With DFT-HSE06, we obtain for FeZnSn₂O₆ (R3) a highest spin magnetic moment among all atomic sites of 3.769 Bohr magnetons.

Calculations on Ta2PtPd (Cmmm) with PET-MAD-S 1.6 (machine-learned potential) yield a bulk modulus B0 of 220 GPa.

Calculations on tungsten digermanide (I4/mmm) with DFT (LDA) yield a density of states within about 0.4 eV of the Fermi energy of 0.265 states/eV per atom.

Calculations on AuLiCuPSe₄ (I4̄) with DFT-PBEsol yield an E_f of -0.27 eV atom⁻¹.

With DFT-r2SCAN, we obtain for lead dioxide (Pnnm) (at 4.5 GPa) a calculated direct gap Eg,dir of 0.443 eV.

Calculations on TiHfSb (I4mm) with MACE-MPA-0 (machine-learned potential) yield a bulk modulus B0 of 134 GPa.

Calculations on MgCd3SeTe2S (Pm) with DFT-HSE06 yield an E_f of -0.79 eV atom⁻¹.

Calculations on Sc4N2O3 (C2/m) with DFT-r2SCAN yield a lowest zone-center optical phonon frequency (negative if imaginary) of 148.8 cm⁻¹, an average lattice thermal conductivity at 300 K of 10.75 W/m·K and a direction-averaged lattice contribution to the thermal conductivity at 300 K with every element isotopically pure of 10.75 W/m·K.

With DFT-HSE06, we obtain for Ti₂Ir (I4/mcm) a volume per atom of 16.9 Å³ per atom.

With DFT-r2SCAN, we obtain for chalcopyrite silver aluminium sulfide (I4̄2d) (+2.4% biaxial strain in the (001) plane, other dimensions held) a strain energy of 10.76 meV/atom and an average in-plane normal stress (+ tensile, − compressive) of 3.270 GPa.

With DFT-r2SCAN, we obtain for Au2Al2SeS3 (C2) a directionally averaged hole effective mass (harmonic mean) of 0.724 m₀.

With DFT-HSE06, we obtain for HfAuCd2 (F-43m) a bulk modulus B0 of 111 GPa.

Calculations on C15 TiCr₂ (+1.12% shear strain between [001] and [110]) with DFT-HSE06 yield a calculated bandgap energy of 0.00 eV.

Calculations on potassium tetrachloroplatinate(II) (P4/mmm) with HSEsol yield a calculated bandgap energy of 3.26 eV.

With PBE0, we obtain for RbYRuH6 (F-43m) a calculated bandgap energy of 4.23 eV.

With DFT-r2SCAN, we obtain for B₃PAsSb (P3m1) a D_calc of 4.983 g/cm^3, a mean nearest-neighbour (NN) spacing of 2.040 Å, a unit-cell parameter a of 3.443 Å, a unit cell dimension c of 8.445 Å and an average distance from the B site to its 4 nearest neighbors of 2.111 Å.

Calculations on YNi2Al (P63/mmc) with DFT-r2SCAN yield an E_f of -0.57 eV atom⁻¹.

Calculations on FeIn (P6/mmm) with DFT-PBEsol (remark: without LO-TO splitting) yield a highest phonon wavenumber at q = 0 (without LO–TO splitting) of 280 cm⁻¹.

Calculations on BiSb₃S₄Se₂ (Cm) with r²SCAN+D3(BJ) yield a D_calc of 5.477 g/cm^3, a mean nearest-neighbour (NN) spacing of 2.661 Å, a unit-cell parameter a of 18.98 Å, a unit-cell parameter b of 3.952 Å, a unit cell dimension c of 7.005 Å and a conventional-cell β of 96.88 °.

With PET-OMAD-S (machine-learned potential), we obtain for La2PAs (R-3m) a volume per atom of 28.0 Å³ per atom.

Calculations on Co₆ZnGaSn₄ (P6/mmm) with DFT-r2SCAN (remark: doubtful) yield an isotropic shear modulus μ (Hill approximation) of 59.46 GPa, a Young's modulus E in the Hill approximation of 152.8 GPa, a c11 of 203.8 GPa, a c12 of 104.0 GPa, a c13 of 54.49 GPa and a c33 of 232.8 GPa.

With DFT-PBEsol, we obtain for SrGeTe₂ (R3̄m) an E_f of -0.82 eV atom⁻¹.

Calculations on γ′-GaSe (R-3m) (at 2 GPa) with MVS yield a calculated direct gap Eg,dir of 2.269 eV. Measurements on GaSe (phase not stated) at ambient pressure find a smallest direct gap of 2.11 eV (77 K, at zone centre, electroreflectance).

With DFT-HSE06, we obtain for LuRuIn₅ (P4/mmm) (remark: without LO-TO splitting) a highest phonon wavenumber at q = 0 (without LO–TO splitting) of 207 cm⁻¹.